Formula & Symmetry & System & Functional & Remark & Energy of formation [eV per atom] \\
\hline
As1 Pd4 & P-42₁c & - & HSE06 & doubtful: it includes the strain energy of another functional's geometry & -0.46 \\
O3 Sn1 Zr1 & R-3 & two-dimensional crystal, 1-layer slab & rVV10 & - & -2.60 \\
Al2 Ga3 N2 Sb3 & Cm & - & HSE06 & doubtful: it includes the strain energy of another functional's geometry & -0.15 \\
Al1 Ga1 In2 S3 Se1 & - & two-dimensional crystal & PET-OMat-S (machine-learned potential) & - & -0.64 \\
Co5 Ti6 W1 & Immm & - & mBEEF & doubtful: it includes the strain energy of another functional's geometry & -0.42 \\
N2 Ti3 V1 & Imma & - & PBEsol & - & -1.38 \\
Ir1 O4 Rb3 & I4/mmm & - & LDA & doubtful: it includes the strain energy of another functional's geometry & -1.59 \\
Ag2CuAl2 & R3m & - & HSE06 & doubtful: it includes the strain energy of another functional's geometry & -0.02 \\
Co5Pt3Ni6 & P3m1 & - & r²SCAN & - & 0.04 \\
Ga5 La4 Y1 & P4/mmm & - & AM05 & doubtful: it includes the strain energy of another functional's geometry & -0.56 \\
Au1 F12 Sb2 & P-1 & - & rev-vdW-DF2 & - & -1.99 \\
Ga6 Se1 Te5 & Cm & two-dimensional crystal, 1-layer slab & LDA & doubtful: it includes the strain energy of another functional's geometry & -0.28 \\
La1 Lu3 O6 & Cm & - & MACE-MPA-0 (machine-learned potential) & - & -3.70 \\
Hg1 Mg1 Te6 Zn4 & P3m1 & - & LDA & - & -0.41 \\
Au8 Li3 & C2/m & - & r²SCAN & - & -0.38 \\
C2 Hf1 N2 Ti3 & P4mm & - & PBEsol & - & -1.40 \\
Pt1 S4 Se2 Ta2 & C2/m & two-dimensional crystal, 1-layer slab & r2SCAN+SOC & doubtful: it includes the strain energy of another functional's geometry & -0.92 \\
As1 Co1 Mg1 & Pnma & - & HSE06 & doubtful: it includes the strain energy of another functional's geometry & -0.24 \\
AuIn8 & I4/mmm & - & WC & doubtful: it includes the strain energy of another functional's geometry & -0.02 \\
Cu2 Hg1 S1 Se3 Si1 & Cm & - & SevenNet-l3i5 (machine-learned potential) & - & -0.31 \\
As1 C1 Nb1 Ti1 & P-6m2 & - & rMS-RPBEl & doubtful: it includes the strain energy of another functional's geometry & -0.86 \\
Ca1 N1 Rh1 Si1 & P4/nmm & - & HSE06 & doubtful: it includes the strain energy of another functional's geometry & -1.15 \\
Ca2MgPt2 & Immm & - & HSE06 & doubtful: it includes the strain energy of another functional's geometry & -0.94 \\
Cs1 Mg1 Na1 O2 & C2/c & - & PBEsol & - & -1.78 \\